First-principles data

## InScTeSe (R3m, rhombohedral)
r²SCAN+rVV10 shifted to the HSE06 gap results
theoretical offset of the absorption onset above the band gap: 1.60 eV
E_onset (direct absorption, α = 10/μm): 2.33 eV
α at 589 nm (direct transitions only): 2.2 per μm
maximum theoretical PV efficiency for a 0.5-micrometer-thick absorber (direct absorption only): 0.8 %

## bismuth chromium protactinium oxide (BiCrPaO₅) (C2/c, monoclinic)
r²SCAN+U shifted to the HSE06 gap results
theoretical offset of the absorption onset above the band gap: 0.00 eV
E_onset (direct absorption, α = 10/μm): 1.27 eV
α at 589 nm (direct transitions only): 13 per μm
maximum theoretical PV efficiency for a 0.5-micrometer-thick absorber (direct absorption only): 28.8 %

## CaFeB14 (Imma)
r²SCAN shifted to the HSE06 gap results
theoretical offset of the absorption onset above the band gap: 0.30 eV
E_onset (direct absorption, α = 10/μm): 1.94 eV
α at 589 nm (direct transitions only): 23 per μm
maximum theoretical PV efficiency for a 0.5-micrometer-thick absorber (direct absorption only): 22.5 %

## C₁₂H₅N₅O₂S₆ (P1̄, triclinic)
r²SCAN+rVV10 shifted to the HSE06 gap results
theoretical offset of the absorption onset above the band gap: 0.04 eV
E_onset (direct absorption, α = 10/μm): 0.96 eV
maximum theoretical PV efficiency for a 0.5-micrometer-thick absorber (direct absorption only): 21.2 %

## cesium plutonium vanadium iodide (CsPuVI₆) (P312, trigonal)
r²SCAN+U+rVV10 shifted to the HSE06 gap results
theoretical offset of the absorption onset above the band gap: 0.14 eV
E_onset (direct absorption, α = 10/μm): 4.55 eV
α at 589 nm (direct transitions only): 0.00 per μm
maximum theoretical PV efficiency for a 0.5-micrometer-thick absorber (direct absorption only): 6.3 %

## barium bismuth technetium oxide (Ba₂BiTcO₆) (I4/m, tetragonal)
r²SCAN shifted to the HSE06 gap results
theoretical offset of the absorption onset above the band gap: 0.26 eV
E_onset (direct absorption, α = 10/μm): 2.11 eV
α at 589 nm (direct transitions only): 9.8 per μm
maximum theoretical PV efficiency for a 0.5-micrometer-thick absorber (direct absorption only): 26.3 %

## rubidium potassium neptunium sulfide (RbK₂Np₃S₈) (Cm, monoclinic)
r²SCAN+rVV10 shifted to the HSE06 gap results
theoretical offset of the absorption onset above the band gap: 0.06 eV
E_onset (direct absorption, α = 10/μm): 1.67 eV
α at 589 nm (direct transitions only): 11 per μm
maximum theoretical PV efficiency for a 0.5-micrometer-thick absorber (direct absorption only): 30.9 %

## K2Pb2Te2S (C2/m)
r²SCAN+rVV10 shifted to the HSE06 gap results
theoretical offset of the absorption onset above the band gap: 0.38 eV
E_onset (direct absorption, α = 10/μm): 2.07 eV
α at 589 nm (direct transitions only): 16 per μm
maximum theoretical PV efficiency for a 0.5-micrometer-thick absorber (direct absorption only): 21.6 %

## BiMoO4 (Pnc2)
r²SCAN+U shifted to the HSE06 gap results
theoretical offset of the absorption onset above the band gap: 0.17 eV
E_onset (direct absorption, α = 10/μm): 3.04 eV
α at 589 nm (direct transitions only): 2.7 per μm
maximum theoretical PV efficiency for a 0.5-micrometer-thick absorber (direct absorption only): 26.9 %

## FeZnCu₄Ge₂S₈ (Amm2, orthorhombic)
r²SCAN shifted to the HSE06 gap results
theoretical offset of the absorption onset above the band gap: 0.02 eV
E_onset (direct absorption, α = 10/μm): 2.11 eV
α at 589 nm (direct transitions only): 9.8 per μm
maximum theoretical PV efficiency for a 0.5-micrometer-thick absorber (direct absorption only): 24.8 %

## BiCuPdSe3 (P212121)
r²SCAN shifted to the HSE06 gap results
theoretical offset of the absorption onset above the band gap: 0.22 eV
E_onset (direct absorption, α = 10/μm): 1.36 eV
α at 589 nm (direct transitions only): 55 per μm
maximum theoretical PV efficiency for a 0.5-micrometer-thick absorber (direct absorption only): 26.1 %

## scandium molybdenum oxide (ScMo₂O₆) (P2₁, monoclinic)
r²SCAN+U shifted to the HSE06 gap results
theoretical offset of the absorption onset above the band gap: 0.31 eV
E_onset (direct absorption, α = 10/μm): 1.74 eV
α at 589 nm (direct transitions only): 17 per μm
maximum theoretical PV efficiency for a 0.5-micrometer-thick absorber (direct absorption only): 22.3 %

## cesium cerium praseodymium selenide (Cs₂CePr₂Se₆) (C2/m, monoclinic)
r²SCAN+rVV10 shifted to the HSE06 gap results
remark: 4f levels left out
theoretical offset of the absorption onset above the band gap: 0.14 eV
E_onset (direct absorption, α = 10/μm): 2.57 eV
α at 589 nm (direct transitions only): 0.00 per μm
maximum theoretical PV efficiency for a 0.5-micrometer-thick absorber (direct absorption only): 16.4 %

## HgIn2NpCl6 (R3)
r²SCAN+rVV10 shifted to the HSE06 gap results
theoretical offset of the absorption onset above the band gap: 0.07 eV
E_onset (direct absorption, α = 10/μm): 2.31 eV
α at 589 nm (direct transitions only): 0.00 per μm
maximum theoretical PV efficiency for a 0.5-micrometer-thick absorber (direct absorption only): 16.2 %

## VS2 (P63mc)
r²SCAN+rVV10 shifted to the HSE06 gap results
theoretical offset of the absorption onset above the band gap: 0.25 eV
E_onset (direct absorption, α = 10/μm): 1.33 eV
α at 589 nm (direct transitions only): 21 per μm
maximum theoretical PV efficiency for a 0.5-micrometer-thick absorber (direct absorption only): 17.1 %

## PdGeSeS2 (C2/m)
r²SCAN+rVV10 shifted to the HSE06 gap results
theoretical offset of the absorption onset above the band gap: 0.32 eV
E_onset (direct absorption, α = 10/μm): 2.62 eV
α at 589 nm (direct transitions only): 0.00 per μm
maximum theoretical PV efficiency for a 0.5-micrometer-thick absorber (direct absorption only): 13.1 %